Simulation summary

Task: estimate the AM05 result for Sr2AlNbO6 (space group Fm-3m) (+1.5% biaxial strain in the (001) plane).
Answer: average electron effective mass 0.88 m0

Q: What does DFT-r2SCAN give for LiNbRuSi (space group #216)?
A: The average electron effective mass is 0.31 m0.